First-principles data

| Formula | Symmetry | Theory | Remark | Hole mass (harmonic mean over directions) [m_e] | Shear modulus (Hill average) [GPa] | Young's modulus (Hill average) [GPa] | Largest spin moment on one atom [μB] | Poisson's ratio (Hill average) | Longitudinal speed of sound in a polycrystal [km/s] |
|---|---|---|---|---|---|---|---|---|---|
| Ni₂NbPO₇ | Cm | DFT (PBEsol) | not the ground state | 4.249 | 43.97 | 118.3 | 1.577 | 0.345 | 6.360 |